{"compound": "VSn", "space_group": "P6/mmm, hexagonal", "system": "+1% biaxial strain in the (10-10) plane", "method": "PBEsol+DMFT", "max. long-lived d moment (PM state) [μ_B]": 0.519, "largest unscreened (instantaneous) d-shell local moment [μ_B]": 1.995, "quasiparticle mass renormalization": 1.593}